Calculated properties

formula, symmetry, method, result
NaLiBr₂, "P4/mmm, No. 123", GGA-PBEsol, shear modulus (Hill average) 14.62 GPa; Young's modulus (Hill average) 36.62 GPa; highest zone-centre vibration of the computed cell 195.6 cm⁻¹; energy of mixing from NaBr and LiBr in the Fm-3m structure 31.86 meV/atom; Poisson's ratio (Hill average) 0.252; longitudinal speed of sound in a polycrystal 3.606 km/s
La₂B₃C, "Imm2, No. 44", PET-OMAD-S (machine-learned potential), shear modulus (Hill average) 182.9 GPa; Young's modulus (Hill average) 387.0 GPa; Poisson's ratio (Hill average) 0.058; longitudinal speed of sound in a polycrystal 7.451 km/s; transverse speed of sound in a polycrystal 5.103 km/s; elastic Debye temperature 709.3 K
Cu₃VS₂Te₂, "Cmm2, No. 35", PET-OMAD-S (machine-learned potential), shear modulus (Hill average) 22.13 GPa; Young's modulus (Hill average) 56.27 GPa; Poisson's ratio (Hill average) 0.271; longitudinal speed of sound in a polycrystal 3.618 km/s; transverse speed of sound in a polycrystal 2.026 km/s; elastic Debye temperature 241.1 K
ZrNi₂Cu, "I4̄m2, No. 119", SevenNet-l3i5 (machine-learned potential), shear modulus (Hill average) 44.77 GPa; Young's modulus (Hill average) 123.2 GPa; elastic constant C11 194.8 GPa; elastic constant C12 145.6 GPa; elastic constant C13 144.7 GPa; elastic constant C33 234.3 GPa
GdGa₃O₆, "C2/m, No. 12", r²SCAN, shear modulus (Hill average) 62.53 GPa; Young's modulus (Hill average) 162.7 GPa; highest zone-centre vibration of the computed cell 775.7 cm⁻¹; largest spin moment on one atom 6.911 μB; Poisson's ratio (Hill average) 0.301; longitudinal speed of sound in a polycrystal 5.986 km/s
K2LaTlI6, R3, PET-OMAD-S (machine-learned potential), shear modulus (Hill average) 2.77 GPa; Young's modulus (Hill average) 7.70 GPa; elastic constant C11 16.98 GPa; elastic constant C12 11.19 GPa; elastic constant C13 9.93 GPa; elastic constant C33 11.74 GPa
BePb₂Sn₃Te₆, "C2/m, No. 12", PET-OMat-S (machine-learned potential), shear modulus (Hill average) 12.56 GPa; Young's modulus (Hill average) 32.50 GPa; Poisson's ratio (Hill average) 0.294; longitudinal speed of sound in a polycrystal 2.561 km/s; transverse speed of sound in a polycrystal 1.382 km/s; elastic Debye temperature 143.9 K
LiAgIn₂S₄, "I4̄, No. 82", PET-OMat-S (machine-learned potential), shear modulus (Hill average) 16.88 GPa; Young's modulus (Hill average) 44.76 GPa; elastic constant C11 55.67 GPa; elastic constant C12 35.26 GPa; elastic constant C13 36.50 GPa; elastic constant C33 57.14 GPa
CdHgZnTe₃, "Pmm2, No. 25", PET-OMat-S (machine-learned potential), shear modulus (Hill average) 15.54 GPa; Young's modulus (Hill average) 40.79 GPa; Poisson's ratio (Hill average) 0.312; longitudinal speed of sound in a polycrystal 3.035 km/s; transverse speed of sound in a polycrystal 1.587 km/s; elastic Debye temperature 162.9 K
Sn₂Pt₂S₇Te, "Cm, No. 8", PET-MAD-S 1.6 (machine-learned potential), shear modulus (Hill average) 26.77 GPa; Young's modulus (Hill average) 67.42 GPa; Poisson's ratio (Hill average) 0.260; longitudinal speed of sound in a polycrystal 3.765 km/s; transverse speed of sound in a polycrystal 2.146 km/s; elastic Debye temperature 248.5 K
Sn₂CdS₂Se, "P3m1, No. 156", GGA-PBEsol, shear modulus (Hill average) 25.24 GPa; Young's modulus (Hill average) 67.00 GPa; elastic constant C11 101.0 GPa; elastic constant C12 48.06 GPa; elastic constant C13 50.99 GPa; elastic constant C33 81.82 GPa
Sr₂TaNbF₁₄, "Pm, No. 6", SevenNet-0+D3(BJ) (machine-learned potential), shear modulus (Hill average) 26.94 GPa; Young's modulus (Hill average) 69.19 GPa; highest zone-centre vibration of the computed cell 631.0 cm⁻¹; Poisson's ratio (Hill average) 0.284; longitudinal speed of sound in a polycrystal 4.271 km/s; transverse speed of sound in a polycrystal 2.345 km/s
Zr₂AgSi, "P4/mmm, No. 123", PET-MAD-S 1.6 (machine-learned potential), shear modulus (Hill average) 24.32 GPa; Young's modulus (Hill average) 68.17 GPa; elastic constant C11 155.0 GPa; elastic constant C12 82.01 GPa; elastic constant C13 96.48 GPa; elastic constant C33 187.6 GPa
W₃Ta, "Ama2, No. 40", GGA-PBEsol, shear modulus (Hill average) 112.8 GPa; Young's modulus (Hill average) 299.5 GPa; Poisson's ratio (Hill average) 0.327; longitudinal speed of sound in a polycrystal 4.860 km/s; transverse speed of sound in a polycrystal 2.465 km/s; elastic Debye temperature 323.9 K
Pb₅C₄Ge, "Cm, No. 8", PET-OMAD-S (machine-learned potential), shear modulus (Hill average) 38.80 GPa; Young's modulus (Hill average) 99.35 GPa; Poisson's ratio (Hill average) 0.280; longitudinal speed of sound in a polycrystal 3.678 km/s; transverse speed of sound in a polycrystal 2.032 km/s; elastic Debye temperature 246.6 K
Ba₂LuAsO₆, "Fm3̄m, No. 225", vdW-DF2, shear modulus (Hill average) 82.12 GPa; Young's modulus (Hill average) 202.6 GPa; elastic constant C11 226.8 GPa; elastic constant C12 76.65 GPa; elastic constant C44 87.19 GPa